Computed values

At the HSE06 on r2SCAN geometries level, an O atom (bonded to 1 In and 3 Zn; 2.48 Å from the defect) at interstitial H (charge -1; as H on metal; nearest metals Zn at 1.7 Å, Zn at 1.9 Å, Zn at 2.3 Å, Zn at 2.6 Å and Zn at 3.1 Å) in indium zinc oxide (amorphous, 1 In per 5 Zn) (remark: such values missed their lab check; a learned potential made the glass; usually not the lowest form at this charge) shows a ¹⁷O quadrupole coupling constant (C_Q) of 2.65 MHz.